Calculated properties

zinc-blende beryllium selenide (F-43m) was studied in HSE06@PBE, where its computed min. direct gap equals 5.415 eV. Experiment gives it a smallest direct gap of 5.5 eV (zincblende, direct gap at zone centre). thallium gallium selenide (I4/mcm) was studied in GGA-PBEsol, where its Voigt–Reuss–Hill shear modulus equals 16.36 GPa, its polycrystalline Young's modulus (Hill) equals 42.11 GPa, its elastic stiffness constant C11 equals 49.60 GPa, its elastic stiffness constant C12 equals 20.85 GPa and its elastic stiffness constant C13 equals 18.25 GPa.